First-principles data

crystal, system, functional, remark, result
fluorinated m-HfO2(-111) (18.3 F/nm²), "one impact of a neutral 25 eV Ar atom, incident at 55° from the normal, on a line that passes 1.85 Å from F 1.2 Å above the top and 0.91 Å from F 0.9 Å above the top, slab at 0 K, depths below the host's highest atom, negative above it", r2SCAN molecular dynamics, "one trajectory, not a mean", depth of the impinging particle after 165.5 fs of simulation time -4.41 Å
dimerized Si(100) (2×1) with a single Cl chemisorbed on every dimer atom, "one impact of a neutral 25 eV F atom, incident along the normal, aimed at a point 0.1 Å from the highest Si atom, on a line that passes 0.75 Å from Cl 1.9 Å above the top and 0.10 Å from Si at the top, slab at 0 K, depths below the host's highest atom, negative above it", r2SCAN molecular dynamics, "one trajectory, not a mean", depth of the impinging particle after 22.5 fs of simulation time -2.17 Å; depth of the impinging particle after 27.7 fs of simulation time -1.84 Å; depth of the impinging particle after 59.8 fs of simulation time -0.53 Å; depth of the impinging particle after 138.5 fs of simulation time 0.38 Å; depth of the impinging particle after 276.7 fs of simulation time -0.54 Å; depth of the impinging particle after 363.2 fs of simulation time -1.83 Å